| Crystal | Symmetry | Method | Frequency of the highest optical mode at Γ in the computed cell [cm-1] |
|---|---|---|---|
| Al2RuTi3 | P4/mmm | SevenNet-0 (machine-learned potential) | 261.0 |
| CaMgTe2 | P-4m2 | r2SCAN | 252.7 |